First-principles data

HSE06 on HSE06+D3(BJ) geometries run on monolayer WS2 capped with amorphous HfO2, S atom (bonded to 3 W at 2.38 to 2.39 Å; 3.0 Å from the defect's centre; 1.6 Å into the monolayer WS2 from the interface) at an O dangling bond (backed by two Hf) with Cl in place of the O (charge 0; 1.0 Å into the amorphous HfO2 from the interface) in a stack (remark: one small model of the interface) finished: IAO atomic charge of sulfur in the electronic ground state = -0.16 e
HSE06 on HSE06+D3(BJ) geometries run on monolayer MoS2 capped with amorphous Al2O3, S atom (bonded to 1 O at 1.51 Å and 3 Mo at 2.36 to 2.40 Å; 1.5 Å from the defect's centre; 1.4 Å into the monolayer MoS2 from the interface) at an O dangling bond (backed by two Al) (charge +1; 0.1 Å into the amorphous Al2O3 from the interface) in a stack (remark: one small model of the interface; includes a wider rearrangement of the stack; atoms move off their sites; the defect has rebonded away from its first site) finished: IAO atomic charge of sulfur in the electronic ground state = 0.66 e